* LaPt (Cmcm), r2SCAN structure, axes a < c < b: LAK (ρ₀λ)_a, constant mean free path 11.3 ×10⁻¹⁶ Ω m², product of bulk resistivity and electron mean free path for current along b, with constant mean free path 15.3 ×10⁻¹⁶ Ω m², ρλ along the c axis at constant λ 8.56 ×10⁻¹⁶ Ω m², ρλ product (constant mean free path, from the direction-averaged conductivity) 11.1 ×10⁻¹⁶ Ω m²
* an isolated pair of neutral Rb and W atoms, lowest electronic state found, relative to the separate atoms: scalar-relativistic MP2 (remark: not checked against measurements; lacks spin-orbit coupling, which matters here; less sure, as one determinant describes the pair poorly) interaction energy ΔE$_{int}$ at 2.4 Å 0.662 eV, interaction energy ΔE$_{int}$ at 2.6 Å -0.019 eV, interaction energy ΔE$_{int}$ at 2.8 Å -0.425 eV
* non-crystalline HfSiO$_{4}$, reaction Hf-O + NH3 → Hf-NH2 + H-O of one molecule with one Hf-O bond, for a single typical 2.07 Å bond, target Hf 6-fold coordinated by O, leaving O attached to 1 Si and 2 Hf at 100° and 141° to the bond: r2SCAN+rVV10 (remark: a learned potential made the glass) ZPE correction to the energy of the reactant complex (relative to the isolated molecule and pristine glass) 0.18 eV
* amorphous InGaZnO$_{4}$ generated with a cooling rate of 3 K/ps, In atom (bonded to 5 O; 3.20 Å from the defect) at an O vacancy (charge 0; the missing O was bonded to 1 In and 2 Ga; nearest metals Ga at 1.5 Å, Ga at 1.7 Å, In at 2.4 Å, In at 3.2 Å and Ga at 3.6 Å): LAK on r2SCAN geometries (remark: such values missed their lab check, which had only other elements; a learned potential made the glass) nuclear quadrupole interaction constant C_Q(¹¹⁵In) -169 MHz
* gas-phase ligand-exchange intermediate (reactants IrF$_{6}$ + SiH$_{2}$I$_{2}$, products IrF$_{5}$I + SiH$_{2}$FI), quartet, whose only reacting bonds are the old Ir-F and the new Si-F: PBE0-D3(BJ)//ωB97X-D3(BJ) (remark: not checked against measurements; strong spin-orbit coupling is left out) relative enthalpy at 298 K (vs. separated reactants) -65.4 kJ mol⁻¹
* initially bare Al(110), after adsorbing 13.3 N per nm², reaction 1/2 N2(g) → N(surface), 0.90 nm² cell: RPBE//r2SCAN+rVV10 (remark: r2SCAN+rVV10 missed its lab check; a rebuilt layer, which a real surface needn't reach) mean differential reaction energy over the range from zero to this coverage -1.63 eV, coverage-averaged reaction energy, 8.9 nm⁻² → this coverage -2.13 eV
* Ge (Fd-3m) doped with 1.56 at.% substitutional Sb (6.8×10²⁰ cm⁻³), periodic arrangement of neutral dopant atoms, undoped bulk r2SCAN cell dimensions, without spin-orbit coupling, E$_{CBM}$ evaluated at L: TASK on r2SCAN geometries (remark: the same calculation in HSE06 missed its lab check; the sampled k-points may miss some valleys) Fermi energy referenced to the VBM 1.194 eV, absorption-edge blueshift 0.532 eV, electron effective mass from the plasma frequency 0.166 m_0, plasma energy E$_{p}$ without background dielectric screening 2.38 eV
* bilayer of GaSe-type In2SSe (S-In-In-Se from the bottom) on InSe sliding from AbbA BccB to AbbA CaaC stacking, stacking sequence read from the bottom up, capital letters denote anions, lattice-matched by strain: LDA (remark: not checked against measurements) unit cell length a 3.913 Å, change in electrostatic potential difference across the slab (vacuum above minus vacuum below) -16.7 mV, switchable vertical polarization in 2D (half the absolute difference in areal dipole density between the two states) 0.074 pC/m, sliding barrier (out of AbbA BccB stacking) 22.87 meV per unit cell, sliding barrier per area (out of AbbA BccB stacking) 1.725 meV/Å², sliding barrier (out of AbbA CaaC stacking) 21.59 meV per unit cell
* a-HfO$_{2}$ with a surface OH coverage of 6.7 per nm², butanethiol adsorbed, 1.19 nm² of surface per supercell: HSE06-D3(BJ)//r2SCAN+rVV10 (remark: not checked against measurements; one patch of a glass that a learned potential made) molecular adsorption energy (negative if bound) -1.27 eV
* cubic BP, Al$_\text{B}$ center, electrically neutral, 1x10^20 defects/cc: HSE06 (partly with r2SCAN force constants) + T-matrix and Boltzmann transport (remark: the same calculation in r2SCAN missed its lab check) mode-averaged phonon scattering rate at 1.5 THz due solely to defect-induced mass disorder 0.0093 ns⁻¹, mode-averaged phonon scattering rate at 2 THz due solely to defect-induced mass disorder 0.031 ns⁻¹, mode-averaged phonon scattering rate at 3 THz due solely to defect-induced mass disorder 0.17 ns⁻¹, mode-averaged phonon scattering rate at 4 THz due solely to defect-induced mass disorder 0.66 ns⁻¹, mode-averaged phonon scattering rate at 6 THz due solely to defect-induced mass disorder 7.1 ns⁻¹, mode-averaged phonon scattering rate at 8 THz due solely to defect-induced mass disorder 24 ns⁻¹
* reaction of HF with Y(OH)$_{2}$(H$_{2}$O)–OY(OH)$_{2}$(H$_{2}$O) (model compound for Y$_{2}$O$_{3}$) that cleaves the Y–O linkage in aqueous solution, 1 M etchant, 3 more waters treated explicitly, bond from the metal to the incoming group forms first: r2SCAN-D4/SMD//B3LYP-D4 (remark: this method missed its lab check; the change with temperature is unreliable; the metal has fewer neighbors than in many solids, so may react far more easily than its film; the metal may hold too few waters; ωB97M-V's barriers on metals are below measured ones; forms with a further bridge, which can be much lower, were left out) lg(k/s⁻¹) per bond from Eyring theory at 80 °C and c(etchant) = 1 mol/L 8.1
* amorphous oxide of In and Ga in the atomic ratio 1:5, Ga atom (bonded to 4 O and 1 H; to 4 O without the defect; 2.04 Å from the defect) at an O vacancy holding one H (charge -1; as H on metal; the missing O was bonded to 3 Ga; nearest metals Ga at 2.1 Å, Ga at 2.2 Å, Ga at 2.3 Å, Ga at 3.1 Å and Ga at 3.7 Å): r²SCAN (remark: not checked against measurements; a learned potential made the glass; metals trap two of the electrons, and in HSE06 such forms are almost never as stable as charge +1; includes a lasting rearrangement of the glass; without the cell's charged background, about 0.2 eV higher per unit of positive charge; with the core hole its sign may differ) Ga 1s XPS binding energy shift (initial-state approximation) referenced to the mean of all Ga sites in the defect-free film 0.18 eV, defect-induced initial-state shift in the Ga 1s binding energy of the same atom -0.07 eV
* hydroxylated bixbyite Y$_{2}$O$_{3}$(111) (3.1 bridging OH per nm²) with adsorbed H$_{2}$S, coverage 0.52 × 10¹⁴ cm⁻², molecular state: RPBE-D3//r2SCAN+rVV10 (remark: not checked against measurements; at best metastable, as a reacted form is lower in r2SCAN+rVV10) adsorption energy, negative when adsorption is favourable -0.59 eV
* Cl⁺ fragment ion production via e⁻ + IrClBr$_{2}$ → IrBr$_{2}$ + Cl⁺ + 2e⁻ in the gas phase: CCSD(T)//ωB97X-D3(BJ) (remark: not checked against measurements) thermodynamic threshold (T = 0 K) 15.39 eV
* short-circuited Ru(0001)/Pca2_1-Hf$_{0.5}$Zr$_{0.5}$O$_{2}$(111)/Ru(0001) heterostructure, 6 cation planes thick, ordered alloy, hcp Ru strained to fit the film, abrupt single-domain model, polarization counted from cubic fluorite, with Nb in place of all the outermost cations and 1/2 O added for each outermost cation at its top interface, at the top electrode: LDA on r2SCAN+rVV10 geometries (remark: the same calculation in r2SCAN+rVV10 missed its lab check; includes any change in the interface's bonding) n-type SBH difference between polarization states (away from minus toward the electrode) -0.29 eV
* clean (111) facet of Pt, reaction MoOF4 → MoOF3* + F*, cell footprint 1.07 nm², gas pressure set to 10 Pa: transition-state theory on optB88-vdW//r2SCAN+rVV10 (remark: r2SCAN+rVV10 missed its lab check on sticking probabilities; its electronic state is in doubt; the product can fall back, so it assumes a further step that takes 1 s; the product is barely a minimum) log10 of the site-normalized net reaction rate in s⁻¹ at 150 °C, with competing channels neglected -17.0, log10 of the site-normalized net reaction rate in s⁻¹ at 250 °C, with competing channels neglected -16.0, log10 of the site-normalized net reaction rate in s⁻¹ at 350 °C, with competing channels neglected -15.4, log10 of the site-normalized net reaction rate in s⁻¹ at 450 °C, with competing channels neglected -14.9
* CH3NH2 adsorbed on Si-terminated CoSi2(111): detailed balance with unit sticking on optB88-vdW//rev-vdW-DF2 (remark: the same calculation in rev-vdW-DF2 missed its lab check on binding energies) log10 of the thermal desorption rate constant k$_{des}$ in s⁻¹ at 200 °C 5.3, log10 of the thermal desorption rate constant k$_{des}$ in s⁻¹ at 300 °C 7.2, log10 of the thermal desorption rate constant k$_{des}$ in s⁻¹ at 400 °C 8.5
* cubic BAs (F-43m, No. 216), Si substituting for B at the (111) coherent twin boundary, rotational twin, charge state +1: PBEsol on rescaled r2SCAN geometries (VASP) (remark: not checked against measurements; uncertain by about 0.005 eV from the potential step across the fault) dopant segregation energy at the site closest to the fault plane, taken from the side of the polar fault with the lower dopant energy, negative values meaning segregation is favored -0.056 eV
* amorphous In-Zn oxide (In:Zn = 1:1), O atom (bonded to 2 In and 2 Zn at 1.98 to 2.18 Å), defect-free, quenched sample 3: LAK on r2SCAN geometries (remark: such values missed their lab check; a learned potential made the glass) nuclear quadrupole coupling constant C_Q of ¹⁷O 3.34 MHz
* amorphous phase of In-Ga-Zn-O with 1:3:2 cation stoichiometry, O atom (bonded to 1 Ga and 2 Zn at 1.81 to 2.02 Å), melt-quench model no. 3, without defects: r2SCAN with semicore states (remark: such values missed their lab check; a learned potential made the glass) nuclear quadrupole coupling constant C_Q of ¹⁷O 3.41 MHz
* yttrium aluminum garnet (Y$_{3}$Al$_{5}$O$_{12}$), Zn$_\text{Al}$ center, Wyckoff 24d, CN = 4 (O), d$_{avg}$ = 1.77 Å: DD-RSH-CAM (remark: the carriers may be the host's own; a charge may not be stable; the host's gap may be too wide; this method missed its lab check) trap level E$_{t}$ − E$_{v}$ (3+/2+) 1.43 eV, trap depth E$_{c}$ − E$_{t}$ (3+/2+) 6.66 eV, trap level E$_{t}$ − E$_{v}$ (2+/0) 2.02 eV, trap depth E$_{c}$ − E$_{t}$ (2+/0) 6.07 eV
* step MoCl$_{4}$* + H* → MoCl$_{3}$* + HCl* on Mo$_{3}$Si(110) with Si termination: harmonic transition-state theory on RPBE//rev-vdW-DF2 (remark: the saddle is only one stage's, and another may be higher; DFT didn't follow the whole path) base-10 logarithm of the per-site forward rate constant in s⁻¹ at 200 °C and unit coverages 4.3, base-10 logarithm of the per-site forward rate constant in s⁻¹ at 300 °C and unit coverages 5.9, base-10 logarithm of the per-site forward rate constant in s⁻¹ at 400 °C and unit coverages 7.1, common logarithm of the rate constant of the back reaction in s⁻¹ per site, at 300 °C and unit coverages 6.6
* HF adsorbed on β-Si$_{3}$N$_{4}$(0001) bearing 6.0 Si–H bonds and 6.0 NH groups per nm², coverage 0.67 × 10¹⁴ cm⁻², molecular state: rev-vdW-DF2//r2SCAN+rVV10 (remark: not checked against measurements) adsorption energy, negative when adsorption is favourable -0.43 eV
* the gas-phase ion-pair formation e⁻ + C2F5CH=CH2 → CF3CF2CHCH⁺ (rearranged) + H⁻ + e⁻, parent molecule: 3,3,4,4,4-pentafluoro-1-butene: B2GP-PLYP-D3(BJ)//ωB97X-D3(BJ) (remark: not checked against measurements) thermodynamic threshold (T = 0 K) 12.66 eV